compound	symmetry	case	method	remark	result
In5Se8	I-4m2	neutral In-on-Se antisite (3-fold site), 26-atom cell	r²SCAN	-	N(E) within ~0.4 eV of EF 0.176 states/eV per atom
orthorhombic zirconium copper silicide (Zr2CuSi4)	Cmcm	(001) slab, 3.7-Å-thick slab	r²SCAN	-	N(E) within ~0.2 eV of EF 0.475 states/eV per atom
orthorhombic Sc8As2Se5S	Immm	-	r²SCAN	-	mass per unit volume 4.809 g cm⁻³; average nearest-neighbor distance 2.693 Å; cell length a 7.701 Å; b lattice parameter 7.707 Å; lattice parameter c 10.90 Å; average distance d_avg from Se to the 6 nearest atoms 2.740 Å
triclinic Na2CaP2O7	P-1	-	RS-DDH	-	theoretical largest gap near EF 9.122 eV; theoretical HOMO-LUMO energy gap ΔEHL 9.122 eV
cubic manganese nitride (MnN)	Fm-3m	nitrogen-site selenium, 1/16 substitution	r²SCAN	not the ground state; doubtful: it includes the strain energy of another functional's geometry	energy of substitution 3.55 eV
tetragonal rubidium sodium rhenium oxide (RbNa2ReO4)	I-4	-	SCAN+rVV10	doubtful	effective mass of electrons 3.40 mₑ
monoclinic rubidium mercury oxide (Rb4Hg2O)	C2/m	(010) slab, 4.2-Å-thick slab	r²SCAN	-	work function Φ 1.96 eV
tetragonal intermetallic Ta4NbIr5	P4/mmm	tantalum-site titanium (site 2 of 2), 1/16 substitution	r2SCAN+SOC	-	N(E) within ~0.4 eV of EF 0.781 states/eV per atom
LuS2	C2/m	-	r²SCAN	-	effective mass of electrons 0.40 mₑ
rhombohedral Ag2Hg6BiSbO12	R-3	-	BLYP	doubtful: it includes the strain energy of another functional's geometry	formation energy -0.40 eV atom⁻¹
ZrPtGa2	Pnma	(001) surface, 9.8 Å film	PBEsol	-	work function Φ 3.99 eV
Fe13Co2Ni	P4/mmm	Pd substituting for Co (site 1 of 2), 1 in 4	PBEsol	-	N(E) within ~0.4 eV of EF 0.912 states/eV per atom; spin polarization around the Fermi energy -8.64 %; net spin magnetic moment per cell 70.76 Bohr magnetons; maximum local spin moment 2.594 Bohr magnetons
In2Ga3As3Sb2	Imm2	(100) surface, 8.5 Å film	HSE06	-	valence band maximum below the vacuum level 5.10 eV
tetragonal intermetallic Hf2NiAg3	P4mm	-	PBEsol	-	mean atomic volume 16.9 A^3/atom
orthorhombic InB4Sb5	Imm2	-	r²SCAN	-	mean atomic volume 20.8 A^3/atom
tetragonal Cs2MnF2Cl4	I4/mmm	neutral fluorine vacancy, 36-atom supercell, referenced to the pure elements	r²SCAN	-	E_form 2.89 eV
hexagonal calcium copper antimonide (CaCuSb)	P63/mmc	-	optB88-vdW	doubtful: the average over energy may be far from the value at the Fermi level itself, and can even change the other way	N(E) within ~0.4 eV of EF 0.210 states/eV per atom
orthorhombic bismuth indium telluride (Bi3InTe6)	Cmc21	(010) slab, 7.6-Å-thick slab	revTPSS	-	theoretical smallest direct gap 0.878 eV
V5BGe3	P63/mcm	-	PBEsol	-	N(E) within ~0.4 eV of EF 0.731 states/eV per atom
YScAl2N4	R3m	(11-20) surface, 4.7 Å film	HISS	-	theoretical bandgap 2.45 eV
triclinic niobium molybdenum selenide (Nb2MoSe6)	P-1	neutral niobium self-interstitial, 36-atom supercell, referenced to the pure elements	optB88-vdW	doubtful: it includes the strain energy of another functional's geometry	E_form 0.53 eV
rhombohedral intermetallic Hf4Zr3Ti3Cu2	R-3m	-	PET-OMAD-S (machine-learned potential)	-	formation energy 0.08 eV atom⁻¹
cubic intermetallic MgAgBi	F-43m	(110) slab, 16.4-Å-thick slab	LDA	-	work function Φ 4.36 eV
rhombohedral iron thallium tin oxide (Fe2TlSnO6)	R3	-	PBEsol	-	N(E) within ~0.4 eV of EF 0.490 states/eV per atom; spin polarization around the Fermi energy -10.15 %; maximum local spin moment 3.577 Bohr magnetons